{"formula": "monoclinic HfO₂", "case": "Co-for-Hf substitution (CoHf), q = -2, 3 unpaired spins", "xc": "HSE", "Co–O distance (4th nearest O atom) [Å]": 2.20, "k_stretch(Co–O) for the 4th nearest O [eV/Å²]": 0.1, "Co–O distance (5th nearest O atom) [Å]": 2.25, "k_stretch(Co–O) for the 5th nearest O [eV/Å²]": -0.1, "Co–O distance (6th nearest O atom) [Å]": 2.27, "k_stretch(Co–O) for the 6th nearest O [eV/Å²]": -0.7}